Simulation summary

## B_i at the Σ3 (112)[1-10] STGB in CsCl-type NiAl, one solute atom per 0.80 nm²
r2SCAN meta-GGA results
remark: not checked against measurements
segregation energy from an interstitial site in bulk NiAl (negative if bound) (most stable site): -1.83 eV

## pair of neutral N and Cs atoms in vacuum, lowest electronic state found, relative to the separate atoms
scalar-relativistic CCSD(T) results
remark: not checked against measurements
interaction energy (1.1 Å apart): 42.84 eV
interaction energy (1.2 Å apart): 25.77 eV
interaction energy (1.3 Å apart): 15.34 eV
interaction energy (1.4 Å apart): 9.052 eV
interaction energy (1.5 Å apart): 5.298 eV
interaction energy (1.6 Å apart): 3.080 eV

## RuGa [Pm-3m], slip by [001] on (100)
LDA on r2SCAN geometries results
remark: not checked against measurements
unstable stacking fault energy (relaxed only along the normal): 1332 mJ/m²

## gas-phase reaction e + CoH(CO)2 → Co(CO)2 + H⁺ + 2e
r2SCAN-D4//ωB97X-D3(BJ) results
remark: not checked against measurements; the double hybrid and the other functionals disagree
thermochemical threshold energy at 0 K: 15.80 eV

## Si dangling bond (backed by three N) near the interface of SiO2 on Si3N4, 6.8 Å into the amorphous Si3N4 from interface 1
TASK results
remark: one site in one model; a nearby site is lower; a lower state of another sort isn't counted; the same calculation in HSE06 missed its lab check
effective correlation energy U (charge 0): -0.15 eV

## the gas-phase dissociative electron attachment e⁻ + AlH(SH) → Al(SH) + H⁻
PBE0-D3(BJ)//ωB97X-D3(BJ) results
remark: not checked against measurements
thermochemical threshold energy at 0 K: 1.24 eV

## 2-atom Ni cluster on bare NiSi(010), in the setting Pnma, whose b is the shortest axis, lowest form found, including any reaction with the surface
RPBE results
remark: the same calculation in r2SCAN+rVV10 missed its lab check; may include a change of the surface itself; it reacts with the surface, and a lower structure may well be missing; the thin slab distorts; the surface is metastable, as it has a lower form
binding energy per atom against isolated adatoms (positive if bound): -0.02 eV
energy per atom relative to the bulk metal: -0.56 eV
binding energy per atom against free atoms (positive if bound): 4.69 eV

## amorphous HfO2 with 6.7 OH per nm², reaction O-H* + HfI4 → O-HfI3* + HI, 1.19 nm² cell
r2SCAN+rVV10 results
remark: this method missed its lab check on barriers; one patch of a glass that a learned potential made
activation barrier (from the adsorbed state): 0.79 eV
transition-state energy (relative to the separated reactants): -2.14 eV